Ir at an interstitial site in monoclinic HfO2 in P2_1/c, no. 14 (net spin 1 μB at charge 0 and 0 μB at charge -1, in a metastable form at charge -1) was studied in DD-r2SCAN (remark: one charge is never the lowest (negative U); from an extrapolated curve; such barriers missed their lab check, and real ones can be far lower), where its classical barrier to electron trapping by the defect in charge state 0, from configuration-coordinate curves equals 0.08 eV.

Interstitial C in 4H-SiC in P63mc (net spin 2 μB at charge 0 and 1 μB at charge -1, in a metastable form at charge -1) was studied in r²SCAN (remark: the spin is unsure; such barriers missed their lab check, and real ones can be far lower), where its classical barrier to electron trapping by the defect in charge state 0, from configuration-coordinate curves equals 0.01 eV and its nonradiative electron capture barrier in the Marcus approximation, charge state 0 before capture equals 0.01 eV.

Within HSE06, a complex of a substitutional Sn impurity and a substitutional S impurity in diamond cubic Si (net spin 0 μB at charge +2 and 1 μB at charge +1) (remark: such barriers missed their lab check, and real ones can be far lower) is found to have an E_b,p (classical, CC diagram, q = +1 before capture) of 2.04 eV.

Within HSE06, Sc on Si's site in beta-Si3N4 in P63/m (net spin 1 μB at charge 0 and 0 μB at charge -1) (remark: from an extrapolated curve; such barriers missed their lab check, and real ones can be far lower) is found to have an E_b,p (classical, CC diagram, q = -1 before capture) of 0.00 eV and a Marcus barrier for hole capture in charge state -1 of 0.01 eV.